DFT results

wurtzite GaN (P63mc), As on N's site next to Zn on Ga's site, in its lowest form at each charge | hybrid DFT (HSE06) (remark: not checked against measurements) | V_rel (q = 0) 17.2 Å³ | biaxial strain coefficient of the formation energy, (001) plane, tensile strain positive, charge state q = 0 -285 meV/% | dE_f/dε for uniaxial stress ∥ [100] (ε > 0 in tension, q = 0, min. over orientations) -137 meV/% | strain sensitivity of the defect formation energy under [100] uniaxial tensile stress, signed maximum over orientations (q = 0) -76 meV/%
C-type Y2O3, F_O–Ca_Y complex, lowest-energy configuration for each charge state | DD-r²SCAN (remark: not checked against measurements) | ΔV_rel (q = -1, E_F = E_V) 5.0 Å³ | Ω_rel for q = -1 with E_F at the conduction-band minimum 0.3 Å³
diamond-cubic Ge (Fd-3m), N on Ge's site next to Sn on Ge's site, in its lowest form at each charge | hybrid DFT (HSE06) | ΔV_rel (q = -1, E_F = E_V) -10.0 Å³ | Ω_rel for q = -1 with E_F at the conduction-band minimum -18.2 Å³ | minimum dE_f/dε over defect orientations for biaxial tensile strain in the (001) plane, q = -1, E_F at the VBM 29 meV/% | maximum dE_f/dε over defect orientations for biaxial tensile strain in the (001) plane, q = -1, E_F at the VBM 119 meV/% | minimum ∂E_form/∂ε over orientations, uniaxial tension along [110] with lateral relaxation, charge state -1, Fermi level at E_v -52 meV/% | maximum strain derivative of the defect formation energy over orientations, uniaxial tension along [110], charge state -1, Fermi level at the VBM 98 meV/%
α-Al2O3 (R-3c), La on Al's site next to Mg on Al's site, in its lowest form at each charge | DD-r²SCAN (remark: not checked against measurements) | ΔV_rel (q = -1, E_F = E_V) 21.8 Å³ | Ω_rel for q = -1 with E_F at the conduction-band minimum 13.8 Å³ | change in formation energy per unit tensile biaxial strain in the (001) plane for charge state -1 with the Fermi level at the valence band maximum -866 meV/% | minimum ∂E_form/∂ε over orientations, uniaxial tension along [100] with lateral relaxation, charge state -1, Fermi level at E_v -323 meV/% | maximum strain derivative of the defect formation energy over orientations, uniaxial tension along [100], charge state -1, Fermi level at the VBM -293 meV/%
β-Ga2O3 (C2/m, No. 12), Si_Ga–Ca_Ga complex, lowest-energy configuration for each charge state | DD-r²SCAN (remark: not checked against measurements) | ΔV_rel (q = +1, E_F = E_V) 8.8 Å³ | Ω_rel for q = +1 with E_F at the conduction-band minimum 15.9 Å³
4H-SiC (P63mc, No. 186), F_i–Al_Si complex, lowest-energy configuration for each charge state | DFT (r2SCAN) (remark: the pair may not be bound; not checked against measurements) | ΔV_rel (q = -2, E_F = E_V) 12.7 Å³ | Ω_rel for q = -2 with E_F at the conduction-band minimum 12.0 Å³ | change in formation energy per unit tensile biaxial strain in the (001) plane for charge state -2 with the Fermi level at the valence band maximum -249 meV/% | minimum ∂E_form/∂ε over orientations, uniaxial tension along [100] with lateral relaxation, charge state -2, Fermi level at E_v -105 meV/% | maximum strain derivative of the defect formation energy over orientations, uniaxial tension along [100], charge state -2, Fermi level at the VBM -97 meV/%
α-quartz SiO2 (P3221), Al on Si's site next to Mg on Si's site, in its lowest form at each charge | hybrid DFT (HSE06) (remark: the pair may not be bound; not checked against measurements) | ΔV_rel (q = -2, E_F = E_V) 25.7 Å³ | Ω_rel for q = -2 with E_F at the conduction-band minimum -8.0 Å³
HfZrO4 (Pc, No. 7), Y_Zr–Y_Zr complex, chemically ordered alloy, most stable configuration at every charge state | DFT (r2SCAN) (remark: not checked against measurements) | V_rel (q = 0) 16.8 Å³ | biaxial strain coefficient of the formation energy, (001) plane, tensile strain positive, charge state q = 0 -257 meV/% | slope of defect formation energy vs. axial tensile strain, uniaxial stress in the [100] direction, q = 0 9 meV/%
baddeleyite-type HfO2, Nb_Hf–C_O complex, lowest-energy configuration for each charge state | DD-r²SCAN (remark: not checked against measurements) | ΔV_rel (q = +2, E_F = E_V) -0.2 Å³ | Ω_rel for q = +2 with E_F at the conduction-band minimum 2.3 Å³
wurtzite AlN (P63mc, No. 186), Hf_Al–B_Al complex, lowest-energy configuration for each charge state | DFT (r2SCAN) (remark: not checked against measurements) | V_rel (q = 0) -1.4 Å³ | biaxial strain coefficient of the formation energy, (001) plane, tensile strain positive, charge state q = 0 -53 meV/% | dE_f/dε for uniaxial stress ∥ [100] (ε > 0 in tension, q = 0, min. over orientations) -47 meV/% | strain sensitivity of the defect formation energy under [100] uniaxial tensile stress, signed maximum over orientations (q = 0) 2 meV/%
monoclinic ZrO2 (P21/c), C on O's site next to La on Zr's site, in its lowest form at each charge | DD-r²SCAN (remark: not checked against measurements) | V_rel (q = 0) 19.0 Å³
zircon-type HfSiO4, H_i–La_Hf complex, lowest-energy configuration for each charge state | hybrid DFT (HSE06) (remark: not checked against measurements) | ΔV_rel (q = +2, E_F = E_V) 20.2 Å³ | Ω_rel for q = +2 with E_F at the conduction-band minimum 28.1 Å³
zinc-blende ZnS (F-43m, No. 216), Mg_i, ground-state configuration along the migration path | hybrid DFT (HSE06) (remark: a rival form or path lies close; not checked against measurements) | ΔV_rel (q = +2, E_F = E_V) 26.3 Å³ | Ω_rel for q = +2 with E_F at the conduction-band minimum 46.6 Å³
diamond (C), Mo_i, ground-state configuration along the migration path | DFT (r2SCAN) (remark: this method missed its lab check) | V_rel (q = 0) 23.2 Å³
cubic GaAs, Cr_Ga, lowest-energy configuration for each charge state | DFT (r2SCAN) | ΔV_rel (q = +1, E_F = E_V) 0.5 Å³ | Ω_rel for q = +1 with E_F at the conduction-band minimum 18.2 Å³ | change in formation energy per unit tensile biaxial strain in the (001) plane for charge state +1 with the Fermi level at the valence band maximum -2 meV/% | dE^f/dε under [110] uniaxial tension, charge state +1, E_F = E_V -1 meV/%
zinc-blende InP, Tc_In, lowest-energy configuration for each charge state | DD-r²SCAN | V_rel (q = 0) -15.2 Å³ | biaxial strain coefficient of the formation energy, (001) plane, tensile strain positive, charge state q = 0 61 meV/% | slope of defect formation energy vs. axial tensile strain, uniaxial stress in the [110] direction, q = 0 30 meV/%
diamond cubic Si, O_i–S_Si complex, lowest-energy configuration for each charge state | DD-r²SCAN | V_rel (q = 0) 4.3 Å³ | biaxial strain coefficient of the defect formation energy ((001) plane, tensile positive), lowest value over all orientations, charge state 0 -118 meV/% | maximum dE_f/dε over defect orientations for biaxial tensile strain in the (001) plane, charge state 0 135 meV/% | dE_f/dε for uniaxial stress ∥ [110] (ε > 0 in tension, q = 0, min. over orientations) -86 meV/% | strain sensitivity of the defect formation energy under [110] uniaxial tensile stress, signed maximum over orientations (q = 0) 108 meV/%
argutite (GeO2), V_O–Al_Ge complex, lowest-energy configuration for each charge state | DD-r²SCAN (remark: not checked against measurements) | ΔV_rel (q = +1, E_F = E_V) 1.2 Å³ | Ω_rel for q = +1 with E_F at the conduction-band minimum 9.6 Å³ | change in formation energy per unit tensile biaxial strain in the (001) plane for charge state +1 with the Fermi level at the valence band maximum -12 meV/% | dE^f/dε under [100] uniaxial tension, charge state +1, E_F = E_V -3 meV/%
cubic Al2La (Fd-3m, No. 227), V_La–C_i complex | DFT (r2SCAN) (remark: a host atom left its site as it relaxed) | defect relaxation volume (192-site supercell) 1.6 Å³ | separation between the defect atom and its nearest Al neighbour 2.07 Å | offset of the C atom from the centre of the vacant lattice site 1.95 Å | net atomic charge of the C defect atom from Bader analysis -2.82 e
hexagonal La2O3 (P-3m1), Ge on La's site next to N on O's site, in its lowest form at each charge | DD-r²SCAN (remark: not checked against measurements) | ΔV_rel (q = +2, E_F = E_V) -0.5 Å³ | Ω_rel for q = +2 with E_F at the conduction-band minimum 0.4 Å³ | change in formation energy per unit tensile biaxial strain in the (001) plane for charge state +2 with the Fermi level at the valence band maximum 167 meV/% | minimum ∂E_form/∂ε over orientations, uniaxial tension along [100] with lateral relaxation, charge state +2, Fermi level at E_v -54 meV/% | maximum strain derivative of the defect formation energy over orientations, uniaxial tension along [100], charge state +2, Fermi level at the VBM 89 meV/%
Ta2AlC (P63/mmc), interstitial N, most stable site, N next to 3 Al and 2 Ta | DFT (r2SCAN) (remark: rough, from a coarse k-mesh) | Ω_rel 2.2 Å³
wurtzite ZnO, Na_Zn–Ag_Zn complex, lowest-energy configuration for each charge state | hybrid DFT (HSE06) (remark: not checked against measurements) | V_rel (q = 0) 12.2 Å³ | biaxial strain coefficient of the formation energy, (001) plane, tensile strain positive, charge state q = 0 -143 meV/% | dE_f/dε for uniaxial stress ∥ [100] (ε > 0 in tension, q = 0, min. over orientations) -50 meV/% | strain sensitivity of the defect formation energy under [100] uniaxial tensile stress, signed maximum over orientations (q = 0) -21 meV/%
orthorhombic Ni2Si (Pnma, No. 62), B_i migration, (100) in-plane diffusion, highest-lying saddle configuration, boron neighboured by 4 Ni and 2 Si | DFT (r2SCAN) (remark: rough, from a coarse k-mesh) | Ω_rel 10.3 Å³
cubic MgO (Fm-3m, No. 225), Ti_Mg–N_O complex, lowest-energy configuration for each charge state | DD-r²SCAN (remark: not checked against measurements) | V_rel (q = 0) 4.4 Å³
rutile SnO2 (P42/mnm), Zn on Sn's site next to a vacancy of O, in its lowest form at each charge | hybrid DFT (HSE06) (remark: not checked against measurements) | V_rel (q = 0) 1.1 Å³ | biaxial strain coefficient of the formation energy, (001) plane, tensile strain positive, charge state q = 0 -23 meV/% | slope of defect formation energy vs. axial tensile strain, uniaxial stress in the [100] direction, q = 0 -5 meV/%
cubic GaP, H_i–Cd_Ga complex, lowest-energy configuration for each charge state | DD-r²SCAN (remark: the pair may not be bound; not checked against measurements) | ΔV_rel (q = -2, E_F = E_V) 12.6 Å³ | Ω_rel for q = -2 with E_F at the conduction-band minimum 18.3 Å³ | minimum dE_f/dε over defect orientations for biaxial tensile strain in the (001) plane, q = -2, E_F at the VBM -83 meV/% | maximum dE_f/dε over defect orientations for biaxial tensile strain in the (001) plane, q = -2, E_F at the VBM -81 meV/% | minimum ∂E_form/∂ε over orientations, uniaxial tension along [110] with lateral relaxation, charge state -2, Fermi level at E_v -49 meV/% | maximum strain derivative of the defect formation energy over orientations, uniaxial tension along [110], charge state -2, Fermi level at the VBM -33 meV/%
c-BN, Au_i, ground-state configuration along the migration path | DFT (PBEsol) (remark: not checked against measurements) | ΔV_rel (q = +1, E_F = E_V) 24.0 Å³ | Ω_rel for q = +1 with E_F at the conduction-band minimum 24.4 Å³